* In/Y co-doped zinc-blende AlN (12.5% In and 12.5% Y, as fractions of cation sites), stress-free, one quasi-random Al36In6Y6N48 cell: r2SCAN+rVV10 volume per cation site 23.51 Å³
* zinc-doped Hf0.5Zr0.5O2, antipolar orthorhombic phase (Pbca), 3.12% of cation sites doped, 1.56% of oxygen sites vacant as compensation, clamped to the polar phase's (001) plane at -2% biaxial strain, in its own lowest orientation, one quasi-random Zr16Hf15ZnO63 cell: r2SCAN+rVV10 volume per cation site 33.26 Å³, half the trace of the in-plane stress tensor (tensile positive) -0.2 GPa
* tetragonal (P42/nmc) Hf0.75Zr0.25O2 with Gd on 12.5% of the cation sites and compensating vacancies on 3.12% of the O sites, stress-free, one quasi-random Hf21Zr7Gd4O62 cell: r2SCAN+rVV10 (remark: nearer to cubic than to tetragonal) volume per cation site 33.62 Å³
* monoclinic Hf0.5Zr0.5O2, space group P21/c, doped with strontium (6.25% of cation sites) and containing 3.12% compensating oxygen vacancies, clamped to the polar phase's (001) plane at +2% biaxial strain, in its own lowest orientation, one quasi-random Hf15Zr15Sr2O62 cell: r2SCAN+rVV10 volume per cation site 35.21 Å³, half the trace of the in-plane stress tensor (tensile positive) -0.9 GPa